First-principles data

Task: estimate the r2SCAN result for Ti substituting for Ni at the Σ3 (111)[1-10] symmetric tilt grain boundary in CsCl-type NiAl (substituting for Ni 2.6 Å from the boundary plane, one solute atom per 0.57 nm²) (remark: not checked against measurements).
Answer: solute segregation energy, referenced to a substitutional site in bulk NiAl (negative values favour segregation) -0.71 eV